Calculated properties

YIn3B4O12 [#155], at a pressure of 16 GPa; CHGNet 0.3.0 (machine-learned potential); volume: 10.5 Å³/atom
Y2CoNi4Si3 [P-4m2]; SOGGA; volume: 14.3 Å³/atom
Mg6TiO8 [#225]; r2SCAN; volume: 9.9 Å³/atom
VMoNi8 [#47]; r2SCAN; volume: 11.2 Å³/atom
Sc2NiAlO6 [#146]; r2SCAN; volume: 10.0 Å³/atom
BaCaZnSe3 [#1], P1 chemical order, 61% hetero-pairs; r2SCAN; volume: 28.6 Å³/atom
NiAs-type baria [#194]; LDA; volume: 19.5 Å³/atom
InBiSe2 [#123]; optPBE-vdW; volume: 28.5 Å³/atom
Ag3Cd [Pm-3m]; HSE06; volume: 18.4 Å³/atom
La4SeS3O4 [#8], at a pressure of 2 GPa; PET-MAD-S 1.6 (machine-learned potential); volume: 19.3 Å³/atom
HgPbTe2 [#115]; PBEsol; volume: 40.4 Å³/atom
Ca2Pd4AgSb3 [#115]; r2SCAN; volume: 21.9 Å³/atom
full-Heusler TiFe2Ge; PET-OMat-S (machine-learned potential); volume: 12.1 Å³/atom
SrAl2PtO6 [#148]; LDA; volume: 12.5 Å³/atom
Ag5Pd5Sn2 [#25], Pmm2 chemical order, 17% hetero-pairs; PBEsol; volume: 16.4 Å³/atom
CdN3 [P21/c], at 8 GPa; r²SCAN+D3(BJ); volume: 12.7 Å³/atom